Computed values

a Nb3KO8(100) slab (Cmcm) (outermost layer Nb3KO8, subsurface Nb3KO8) was studied in r2SCAN, where its calculated electronic band gap of the surface equals 2.79 eV.

a tetradymite-type Sb2Te2Se(01-111) slab (R-3m) (outermost layer Te, subsurface Sb) was studied in r2SCAN+rVV10, where its calculated electronic band gap of the surface equals 0.19 eV.

an Al3InSb4(100) slab (P-43m) (outermost layer half a plane of InAl, subsurface 2 Sb) was studied in r2SCAN+rVV10, where its calculated electronic band gap of the surface equals 0.54 eV.

Within r2SCAN, the (21-1) surface of Na2CuV2O4F6·2H2O (P21/c) (ending in O2F2 over OFH) is found to have a calculated electronic band gap of the surface of 0.96 eV.

a Ce2O2Te(103) slab (I4/mmm) (outermost layer O, subsurface Ce) was studied in r2SCAN, where its calculated electronic band gap of the surface equals 0.28 eV.

Within r2SCAN, a MnBaO2Se(010) slab (Cmcm) (outermost layer Se, subsurface Ba) is found to have a calculated electronic band gap of the surface of 0.48 eV.

Within r2SCAN, a (210) slab of barite (BaSO4) (outermost layer O, subsurface O and BaSO2) is found to have a calculated electronic band gap of the surface of 6.21 eV.

a Fe7Ca2O11(001) slab (C2/m) (outermost layer half a plane of O, subsurface Fe and O) was studied in r2SCAN, where its calculated electronic band gap of the surface equals 0.31 eV.

Within r2SCAN+rVV10, a CdMgTe2(112) slab (P-4m2) (outermost layer CdMgTe2, subsurface CdMgTe2) is found to have a calculated electronic band gap of the surface of 2.01 eV.

a C16H36Ag2N4O5(10-1) slab (C2) (outermost layer H (out of 3 H), subsurface H (out of CH3O), C, CH2O (out of CH3O), 2 H, 2 H (out of 3 H) and O) was studied in r2SCAN+rVV10, where its calculated electronic band gap of the surface equals 4.01 eV.

a double perovskite MoMgBa2O6(100) slab (outermost layer half a plane of Ba, subsurface O) was studied in r2SCAN, where its calculated electronic band gap of the surface equals 2.33 eV.

The (100) surface of Mn(H2PO4)2·2H2O (P21/c) (ending in 2 H (out of H2O) over half a plane of O, H, O (out of H2O) and HO2) was studied in r2SCAN+U+rVV10, where its calculated electronic band gap of the surface equals 4.57 eV.